Compound; Symmetry; Case; Method; Remark; Result
TiPd7; Fm-3m; -; r2SCAN; -; volume 14.9 Å³/atom
ordered Ga2Sb0.5As0.5Bi; I-4, No. 82; -; PET-OMat-S (machine-learned potential); -; "transverse speed of sound in a polycrystal 2.004 km/s; elastic Debye temperature 213.0 K"
HfIn2 intermetallic; P4/mmm, No. 123; -; r2SCAN; -; "resistivity from phonons at 300 K (along c) 24.48 μΩ cm; electron-phonon coupling constant λ 0.390; electrons' mean free path at 300 K 7.210 nm"
ordered Ge0.8Sn0.2S0.2Se0.8; R3m, No. 160; [1-100] axis strained uniaxially by +0.75%; SCAN+rVV10; -; calculated band gap 0.39 eV
LaPt2ZnSi2; P-3m1; -; AM05; doubtful: it includes the strain energy of another functional's geometry; formation energy -0.86 eV/atom
scandium zinc oxide Sc3ZnO; Pm-3m, No. 221; -; PBEsol; -; density of states within about 0.4 eV of the Fermi level 0.479 states/eV per atom
Hf3SnSe6Te2; P2/m; -; mBEEF; doubtful: it includes the strain energy of another functional's geometry; formation energy -1.00 eV/atom
CsIrO2; P-3m1; -; PBEsol; doubtful; hole mass (harmonic mean over directions) 1.457 m_e
ScZrSi2P2; P4mm, No. 99; in the unit cell of ScZrSi2As2; WC; -; calculated band gap 0.00 eV
cobalt aluminum silicide Co4Al3Si; P4/mmm, No. 123; -; PBEsol; -; volume 11.0 Å³/atom
LiH2PO3S; Cm, No. 8; -; MACE-MPA-0 (machine-learned potential); -; volume 12.3 Å³/atom
Ga7P2As5; R3m, No. 160; -; PBEsol; without LO-TO splitting; highest zone-center phonon frequency 366 cm-1
TiAl7 intermetallic; P2/m, No. 10; -; PET-OMAD-S (machine-learned potential); -; bulk modulus 89 GPa
MgRu2Al3 intermetallic; P4/mmm, No. 123; -; SCAN; -; density of states within about 0.2 eV of the Fermi level 0.213 states/eV per atom
cesium sodium tungsten chloride CsNaWCl6; P312, No. 149; -; PBEsol; -; formation energy -1.31 eV/atom
Ca2MgPAs; Cmc21, No. 36; -; OFR2; -; formation energy -1.15 eV/atom